DFT results

When Ba substituting for Zr (BaZr) in monoclinic O$_{2}$Zr (P2$_{1}$/c) (charge -1, spin 1/2, about C1 symmetry, nucleus: Zr with 7 O at 2.05 to 2.23 Å, 2.19 Å from the atom with the most spin) is calculated with DD-PBE0 on HSE06 geometries (remark: this charge is never the stable one; the isotropic part lacks core polarization), the ⁹¹Zr anisotropic hyperfine coupling constant b (A∥ = a + 2b) is 0.28 MHz.
When Ta substituting for Hf (TaHf) in ordered Hf$_{0.5}$Zr$_{0.5}$O$_{2}$ (Pc) (polar orthorhombic phase, Hf and Zr in alternate (001) planes, charge -2, spin 1/2, about C1 symmetry, nucleus: Zr with 7 O at 2.04 to 2.25 Å, 3.4 Å from the atom with the most spin) is calculated with DD-PBE0 on HSE06 geometries (remark: hardly checked against measurements for such a metal; this charge is never the stable one; the isotropic part lacks core polarization), the ⁹¹Zr anisotropic hyperfine coupling constant b (A∥ = a + 2b) is 0.85 MHz.
When the Sc-Zr pair (ScAl–ZrAl) in wurtzite AlN (P6$_{3}$mc) (charge -1, spin 1, about Cs symmetry, nucleus: Zr with 5 N at 2.09 to 2.71 Å, part of the defect and with the most spin) is calculated with r2SCAN on HSE06 geometries (remark: hardly checked against measurements for such a metal; the orbital term is left out, and may be large; the isotropic part lacks core polarization; in a test radical the isotropic part was over 25% off the all-electron value), the ⁹¹Zr anisotropic hyperfine coupling constant b (A∥ = a + 2b) is -6.36 MHz.
We ran r2SCAN on HSE06 geometries on the Zn-Zr pair (ZnAl–ZrAl) in alpha-Al$_{2}$O$_{3}$ (charge +1, spin 1/2, about C1 symmetry, nucleus: Zr with 6 O at 1.96 to 2.19 Å, part of the defect, 4.28 Å from the atom with the most spin) (remark: the isotropic part lacks core polarization; in a test radical the isotropic part was over 25% off the all-electron value) and found that its ⁹¹Zr anisotropic hyperfine coupling constant b (A∥ = a + 2b) is -0.54 MHz.
We ran HSE06 on N on O's site next to a vacancy of O in ZrSiO4 (I41/amd) (charge 0, spin 1/2, about Cs symmetry, nucleus: Zr with 7 O at 2.06 to 2.24 Å, 3.76 Å from the atom with the most spin) (remark: this charge is never the stable one; the isotropic part lacks core polarization) and found that its ⁹¹Zr anisotropic hyperfine coupling constant b (A∥ = a + 2b) is -6.52 MHz.
We ran DD-PBE0 on HSE06 geometries on the Zr-O pair (Zr$_{\mathrm{Hf}}$–O$_{\mathrm{i}}$) in monoclinic HfO$_{2}$ (charge +1, spin 1/2, about C1 symmetry, nucleus: Zr with 8 O at 2.10 to 2.29 Å, part of the defect, 2.18 Å from the atom with the most spin) (remark: this charge is never the stable one; the isotropic part lacks core polarization) and found that its ⁹¹Zr anisotropic hyperfine coupling constant b (A∥ = a + 2b) is -0.28 MHz.